First-principles data

At the HSE06 level, zinc at the silicon position in B2 CoSi (1/16 substitution) (remark: doubtful) shows a substitution energy of -0.51 eV.
At the PBEsol level, arsenic at the tin position (5-fold site) in LaNiAuSn2 in Cmme, no. 67 (1/12 substitution) shows a density of states within about 0.4 eV of the Fermi level of 0.418 states/eV per atom.